beryllium interstitial in amorphous Ni50Zr50, relaxed from the largest voids, mean over sites / PBEsol on r2SCAN geometries (remark: the same calculation in r2SCAN missed its lab check; a learned potential made the glass; other atoms move most in some hops; single hops understate the barrier to diffusion) / Em of the easiest single hop: 0.64 eV
HfZrO4 [Pc], La on Hf's site next to Ta on Hf's site, polar orthorhombic phase, Hf and Zr in alternate (001) planes, charge -1, spin 1/2, about C1 symmetry, nucleus: Ta with 7 O at 1.97 to 2.32 Å, part of the defect and with the most spin / DD-PBE0 on HSE06 geometries / local spin population from Voronoi analysis: 0.659 electrons
product adduct in the gas-phase ligand-exchange reaction of Ta(CH3O)2(CH3)3 with Al(CH3)3 to give Ta(CH3O)(CH3)4 and Al(CH3O)(CH3)2, singlet / PBE0-D3(BJ)//ωB97X-D3(BJ) (remark: not checked against measurements) / enthalpy relative to the separated reactants at 298 K: -92.2 kJ/mol
reaction Cu(acac)2* → Cu(acac)* + acac* on Al-terminated θ-CuAl2(001) precovered with 2.7 C2H5 per nm², 1.83 nm² cell, acac: acetylacetonate / harmonic transition-state theory on RPBE//rev-vdW-DF2 (remark: the surface itself rearranges; it may split as it lands; the saddle has no imaginary mode on a rigid slab; an earlier saddle may be higher; may be too fast, as any rise to the separated fragments isn't counted) / 200 °C forward rate constant, log10(k/s⁻¹): 9.9 / 300 °C forward rate constant, log10(k/s⁻¹): 10.3 / 400 °C forward rate constant, log10(k/s⁻¹): 10.6
InGaZnO4 with an amorphous structure, reaction In-O + NH3 → In-NH2 + H-O of one molecule with one In-O bond, at one 2.12 Å bond picked for a low transition state, with the attacked In bonded to 6 O, and the leaving O to 1 Zn and 2 In at angles of 116° and 138° to the bond / transition-state theory on r2SCAN+rVV10 (remark: not checked against measurements; a learned potential made the glass; other bonds change too; may be several orders of magnitude too high; the search is unsure in glasses with a metal; includes the molecule's move from another atom, where it may react more easily; no tunnelling or back reaction) / log10 of the rate constant in s⁻¹ from the pre-reaction complex at 25 °C: 7.5
the reaction Ir(CH2CHCH2)3* → Ir(CH2CHCH2)2(CH2CCH2)* + H* on Ir(111) precovered with 3.7 NH per nm², 1.61 nm² cell / harmonic transition-state theory on r2SCAN+rVV10//rev-vdW-DF2 (remark: the same calculation in rev-vdW-DF2 missed its lab check on clean surfaces' barriers; the layer rearranges into a lower form than its reference; counts from the reactant's rearranged layer; the top may be too high, as its layer is in a higher form than the reactant's; the search may have missed a lower arrangement of the layer; the barrier may be too low, as DFT didn't follow the whole path; may be too fast, as any rise to the separated fragments isn't counted) / 200 °C forward rate constant, log10(k/s⁻¹): 10.6 / 300 °C forward rate constant, log10(k/s⁻¹): 10.9 / 400 °C forward rate constant, log10(k/s⁻¹): 11.1
amorphous In-Ga-Zn oxide (In:Ga:Zn = 3:2:1), In atom (bonded to 5 O; to 6 O without the defect; 3.45 Å from the defect) at an O vacancy with one H 6.8 Å away (charge +1; as H on metal; the missing O was bonded to 2 In, 1 Ga and 1 Zn; the metals nearest to the vacant site are Zn at 1.9 Å, In at 1.9 Å, Ga at 2.3 Å, In at 2.5 Å and In at 3.4 Å) / HSE06 on r2SCAN geometries (remark: such values missed their lab check, which had only other elements; a learned potential made the glass; includes a lasting rearrangement of the glass) / ¹¹⁵In nuclear quadrupole coupling constant (C_Q): 141 MHz
tetragonal ordered Ga0.5Al0.5Sb [P-4m2], K substitutional on Al (K_Al), an ordered alloy / DD-RSH-CAM (remark: spin-orbit coupling matters here, and is left out; may be too deep) / E(0/-1) - E_VBM: 0.35 eV / E_CBM - E(0/-1): 0.81 eV / E(-1/-2) - E_VBM: 0.59 eV / E_CBM - E(-1/-2): 0.57 eV
O vacancy near the interface of SiO2 on 4H-SiC, polar (0001)/(000-1) faces, 3.5 Å into the amorphous SiO2 from interface 1, the Si face, (0001), of 4H-SiC against SiO2, total charge 0, reaction: Si-Si + a free H atom → Si• + H-Si, or a bridge of H / LC-ωPBE (remark: one path at one site in one model; not checked against measurements) / transition-state energy relative to the neutral site plus a free H atom: 0.43 eV
2H-WSe2, pair made of a N substitutional on Se and a missing Se atom (N_Se–v_Se), 2H polytype, at the measured lattice, charge -1, C1 symmetry, local vibrational mode: the highest of 4 / r2SCAN meta-GGA (remark: the ground state's spin is unsure) / vibrational frequency in the harmonic approximation: 604 cm-1 / localised-mode wavenumber in the harmonic approximation for ¹⁵N rather than ¹⁴N on the defect's N site: 585 cm-1
amorphous GaZnO_x (Ga/Zn = 1/1), O atom (neighbours Ga at 1.84 Å (which has 3 O), Ga at 1.84 Å (4 O), Ga at 1.92 Å (5 O); 3.07 Å from the defect) at an O vacancy (charge +1; the missing O was bonded to 2 Ga and 1 Zn; nearest metals Ga at 1.6 Å, Ga at 2.0 Å, Zn at 2.4 Å, Zn at 3.1 Å and Zn at 3.2 Å) / HSE06 on r2SCAN geometries (remark: not checked against measurements; a learned potential made the glass; this form is never the stable one in HSE06) / A_iso(¹⁷O): -47.1 MHz / ¹⁷O hyperfine principal value (smallest in magnitude): -34.7 MHz / intermediate-magnitude principal value of the ¹⁷O hyperfine tensor: -35.5 MHz / ¹⁷O HFC tensor principal value of greatest magnitude: -71.3 MHz
O-modified Cl:Si0.5Ge0.5(100)-(2×1) (13.1 O adsorbed per nm², initially one Cl per dimer atom), 1.23 nm² cell / r2SCAN+rVV10 (remark: a rebuilt layer, which a real surface needn't reach; one random arrangement of the alloy) / mean Bader charge before the modification, lifted surface Ge bonded to 1 O of the added atoms: 0.08 e